First-principles data

r2SCAN+U predicts that Mg4Ni2RuO8 (Pmmn, orthorhombic) has a B0 of 155 GPa.

r²SCAN gives AcPdO3 (Pnma, orthorhombic) a B0 of 157 GPa.

r2SCAN+U gives VSbO3 (Pnma, orthorhombic) a B0 of 156 GPa.

r²SCAN gives ZrNbSe (P4/nmm, tetragonal) a B0 of 61 GPa.

r2SCAN+rVV10 predicts that VSCl (Cc) has a B0 of 35 GPa.

r²SCAN predicts that NaCl-type PaP has a B0 of 137 GPa.

r²SCAN predicts that Si7C (P-43m, cubic) has a B0 of 113 GPa.

r2SCAN+U gives MgCrF7 (Imma, orthorhombic) a B0 of 21 GPa.

r²SCAN predicts that NbMn6Os3 (R32, rhombohedral) has a B0 of 146 GPa.

r2SCAN+rVV10 predicts that MoSiO5 (P4/n, tetragonal) has a B0 of 50 GPa.

r²SCAN gives Pt3Hg2Se2 (R-3m) a B0 of 85 GPa.

GGA-PBEsol gives Cr3CAs (Cmcm) a B0 of 228 GPa.